formula, symmetry, system, method, result, measured
WMoO6, I4/mmm, at 2.5 GPa, GGA-PBEsol, lattice parameter a 5.351 angstrom; c 15.16 angstrom; ρ 5.751 g/cm^3; mean NN distance 1.873 angstrom; minimum first-shell distance around O 1.858 angstrom; maximum first-shell O–neighbour separation r_max 1.937 angstrom, -
SnGeO4, I41md, +1.5% (001) biaxial strain, GGA-PBEsol, lattice parameter a 6.625 angstrom; c 6.051 angstrom; ρ 6.385 g/cm^3; mean NN distance 1.916 angstrom; minimum first-shell distance around Sn 2.048 angstrom; maximum first-shell Sn–neighbour separation r_max 2.063 angstrom, -
RhMn, Pm-3m, -, GGA-PBE, lattice parameter a 3.033 angstrom; ρ 9.398 g/cm^3; mean NN distance 2.626 angstrom, "a = 3.051 Å (CsCl type (B2), X-ray diffraction)"
GaCuMg4O6, P2/m, -, GGA-PBEsol, lattice parameter a 5.212 angstrom; length of lattice vector b 3.033 angstrom; c 7.306 angstrom; ρ 4.710 g/cm^3; mean NN distance 2.002 angstrom; conventional unit-cell parameter β 94.75 degrees, -
Fe2GaP, P21, +4.5% biaxial strain in the (001) plane, GGA-PBEsol, lattice parameter a 4.707 angstrom; length of lattice vector b 4.691 angstrom; c 4.349 angstrom; ρ 7.360 g/cm^3; mean NN distance 2.245 angstrom; minimum first-shell distance around Ga 2.389 angstrom, -
Sn2Si4C3Ge3, P3m1, under uniaxial strain of +1.6% in the [1-100] direction, rev-vdW-DF2, lattice parameter a 3.421 angstrom; c 21.15 angstrom; ρ 4.723 g/cm^3; mean NN distance 2.134 angstrom; minimum first-shell distance around Sn 2.104 angstrom; maximum first-shell Sn–neighbour separation r_max 2.283 angstrom, -
Ca4CTeI2, C2/m, -, GGA-PBE, lattice parameter a 15.15 angstrom; length of lattice vector b 4.164 angstrom; c 7.756 angstrom; ρ 3.821 g/cm^3; mean NN distance 2.798 angstrom; conventional unit-cell parameter β 100.3 degrees, -
Bi4NiSr, Pmma, -, GGA-PBE, lattice parameter a 10.20 angstrom; length of lattice vector b 4.110 angstrom; c 8.494 angstrom, -
AlAg, P-6m2, -, GGA-PBE, lattice parameter a 2.961 angstrom; c 4.453 angstrom; ρ 6.621 g/cm^3; mean NN distance 2.807 angstrom, -
Ni2Fe2Mn, I4mm, under uniaxial strain of +2% in the [001] direction, GGA-PBE, lattice parameter a 2.462 angstrom; c 17.96 angstrom; ρ 8.668 g/cm^3; mean NN distance 2.435 angstrom; minimum first-shell distance around Fe 2.395 angstrom; maximum first-shell Fe–neighbour separation r_max 2.541 angstrom, -
PtNiGe2, Pmc21, -, GGA-PBE, lattice parameter a 3.598 angstrom; length of lattice vector b 6.061 angstrom; c 5.611 angstrom; ρ 10.83 g/cm^3; mean NN distance 2.426 angstrom, -
Cd2SbI, P-6m2, under 0.5 GPa, GGA-PBEsol, lattice parameter a 4.238 angstrom; c 7.381 angstrom; ρ 6.850 g/cm^3; mean NN distance 2.995 angstrom; mean distance between the cadmium site and the 7 closest atoms 3.088 angstrom, -